Simulation summary

Task: estimate the rev-vdW-DF2 result for the surface step TiI₂* + H* → TiI* + HI* on the N/Ti-terminated (100) face of TiN (remark: the saddle is mainly another motion than the bond's breaking).
Answer: TS Ti···I distance (bond cleavage) 4.37 Å, I-H bond length in the transition state (forming bond) 1.66 Å, magnitude of the imaginary frequency at the transition state in the rigid-slab approximation 361 1/cm, transition-state net Bader charge of the adsorbate 0.30 e and ZPVE correction to the forward barrier height -0.02 eV

Task: estimate the rev-vdW-DF2 result for the formation of Al(N(CH₃)₂)2I* and TiI₃* from Al(N(CH₃)₂)2* and TiI₄* on the Al termination of γ-TiAl(110) (remark: the program warned about an electronic state; close to its periodic image, so may depend on the cell's size).
Answer: TS Ti···I distance (bond cleavage) 3.66 Å, Al-I bond length in the transition state (forming bond) 3.18 Å, magnitude of the imaginary frequency at the transition state in the rigid-slab approximation 46 1/cm and transition-state net Bader charge of the adsorbate -2.11 e